DFT results

formula & space group & system & functional & remark & formation energy E$_{f}$ [eV] \\
\hline
La$_{2}$Sn$_{5}$ & P2/m & Va$_{\mathrm{Sn}}^{0}$ center (site 2 of 6), 28-atom cell, La-rich & HSE06 & doubtful: it includes the strain energy of another functional's geometry & 0.20 \\
S$_{6}$Se$_{2}$Sn$_{3}$Ti & R-3m & Li$_{\mathrm{i}}^{0}$ center, 24-atom cell, from the pure elements & r²SCAN & - & -2.46 \\
Mo$_{2}$TaTi$_{2}$ & R-3m & Mo$_{\mathrm{Ta}}^{0}$ center, 35-atom cell, from the pure elements & MACE-MPA-0 (machine-learned potential) & - & 0.25 \\
N$_{2}$NbZr & P6$_{3}$mc & Zr$_{\mathrm{Nb}}^{0}$ center, 32-atom cell, from the pure elements & WC & doubtful: it includes the strain energy of another functional's geometry & -1.36 \\